{"compound": "gaseous SeH(NHtBu)⁻", "system": "doublet, in loosely held pieces, anion of: (tert-butylamido)hydridoselenium", "method": "ωB97X-D3(BJ)", "Hirshfeld partial charge on selenium [e]": -0.73, "Hirshfeld Nα − Nβ for the Se atom": 0.00}